According to PBEsol on HSE06 geometries, Os on Si's site in 4H-SiC in P63mc (4H polytype, charge -1, spin 1/2, on the hexagonal site of Si, about Cs symmetry, nucleus: Si with 4 C at 1.88 to 1.90 Å, 3.09 Å from the atom with the most spin, mean of 2 alike) (remark: the isotropic part lacks core polarization) has an isotropic hyperfine interaction with the ²⁹Si nucleus of -10.5 MHz and an anisotropic part b of the silicon-29 hyperfine interaction (where A∥ = a + 2b) of -0.82 MHz.
At the DD-PBE0 on HSE06 geometries level, the Ca interstitial in c-elemental silicon (charge 0, spin 1, about C3v symmetry, nucleus: Si with 4 Si at 2.36 Å, 7.07 Å from the atom with the most spin, mean of 6 alike) (remark: probably depends on the cell's size; rough, as it's sensitive to the k-mesh; the isotropic part lacks core polarization) shows an isotropic hyperfine interaction with the ²⁹Si nucleus of -10.3 MHz and an anisotropic part b of the silicon-29 hyperfine interaction (where A∥ = a + 2b) of -0.07 MHz.
According to HSE06, substitutional Mn on the Si site in zincblende SiGe in F4̄3m, cubic (an ordered alloy, charge 0, spin 3/2, about C3v symmetry, nucleus: Si with 4 Ge at 2.37 to 2.40 Å, 4.01 Å from the atom with the most spin, mean of 3 alike) (remark: may be spin-contaminated; sensitive to the k-mesh; the isotropic part lacks core polarization) has an isotropic hyperfine interaction with the ²⁹Si nucleus of -7.91 MHz and an anisotropic part b of the silicon-29 hyperfine interaction (where A∥ = a + 2b) of -0.76 MHz.
According to DD-PBE0 on HSE06 geometries, N on O's site next to Si on Hf's site in HfSiO4 in I41/amd (charge 0, spin 1/2, about Cs symmetry, nucleus: Si with 5 O at 1.80 to 2.00 Å, 1 N at 1.93 Å and 1 Si at 2.61 Å, part of the defect, 1.93 Å from the atom with the most spin) (remark: the isotropic part lacks core polarization) has an isotropic hyperfine interaction with the ²⁹Si nucleus of 44.4 MHz and an anisotropic part b of the silicon-29 hyperfine interaction (where A∥ = a + 2b) of 1.13 MHz.
At the r2SCAN on HSE06 geometries level, a defect pair of substitutional Al on the Si site and substitutional P on the Si site in ZrSiO₄ (zirconium(IV) silicate) in I4₁/amd, tetragonal (charge +1, spin 1/2, about Cs symmetry, nucleus: Si with 4 O at 1.62 to 1.63 Å, 3.54 Å from the atom with the most spin, mean of 2 alike) (remark: the isotropic part lacks core polarization) shows an isotropic hyperfine interaction with the ²⁹Si nucleus of 1.82 MHz and an anisotropic part b of the silicon-29 hyperfine interaction (where A∥ = a + 2b) of -0.26 MHz.
According to DD-PBE0 on HSE06 geometries, a defect pair of substitutional N on the O site and the Na interstitial in α-quartz silicon(IV) oxide (charge -1, spin 1/2, about C1 symmetry, nucleus: Si with 4 O at 1.66 to 1.76 Å, with the most spin) (remark: this charge is never the stable one; the isotropic part lacks core polarization) has an isotropic hyperfine interaction with the ²⁹Si nucleus of -842 MHz and an anisotropic part b of the silicon-29 hyperfine interaction (where A∥ = a + 2b) of -39.5 MHz.
At the r2SCAN on HSE06 geometries level, substitutional Os on the Si site in β-trisilicon tetranitride in P6₃/m, hexagonal (charge +1, spin 1/2, about Cs symmetry, nucleus: Si with 4 N at 1.71 to 1.75 Å, 3.06 Å from the atom with the most spin, mean of 2 alike) (remark: the isotropic part lacks core polarization) shows an isotropic hyperfine interaction with the ²⁹Si nucleus of 5.23 MHz and an anisotropic part b of the silicon-29 hyperfine interaction (where A∥ = a + 2b) of -0.49 MHz.